| formula | case | theory | remark | activation barrier (from the adsorbed state) [eV] |
|---|---|---|---|---|
| TiN (100), bare | reaction [C5H7O2]* + RuCpEt(CO)2 → Et* + [C5H7O2]Ru(C5H5)(CO)2* (RuCpEt(CO)2 = dicarbonyl(cyclopentadienyl)(ethyl)ruthenium) at a full inhibitor layer of acetylacetone (enol) (bound by Hacac → C5H7O2* + ½ H2; 3.4 per nm²), 1.78 nm² cell | optB88-vdW//r2SCAN+rVV10 | not checked against measurements; from a constrained structure, not a true saddle; its electronic state is in doubt | 4.91 |